formula, system, functional, remark, result
Si4O5N2 (amorphous), "reaction Si-O + HBr → Si-Br + H-O of one molecule with one Si-O bond, in the TS for cleavage of one 1.62 Å bond selected for a low saddle-point energy, between the attacked Si (bonded to 2 O, 2 N) and the leaving O (bonded to 2 Si, bond angle 132°)", r2SCAN+rVV10, a learned potential made the glass; the attacked bond doesn't fully break, QTAIM charge of the attacked Si center 3.10 e; QTAIM charge of the leaving O atom -1.56 e; Bader charge q of the Br from the incoming molecule -0.65 e; Bader charge q(H) of the transferred atom 0.64 e
porous OSG low-k dielectric (SiCOH) with Si:CH3 = 3:2 (represented by Si27C18O45H54), "reaction Si-CH3 + H2S → Si-SH + CH4 of one molecule with one Si-CH3 bond, at one 1.84 Å bond picked as typical, with the attacked Si bonded to O at 1.62, O at 1.62, O at 1.64 and C at 1.84 Å, and the leaving C to H at 1.09, H at 1.09, H at 1.09 and Si at 1.84 Å at angles of 111°, 111° and 111° to the bond, before the molecule comes", r2SCAN+rVV10, the glass is a bond-switching model, QTAIM charge of the attacked Si center 3.16 e; QTAIM charge of the leaving C atom -0.76 e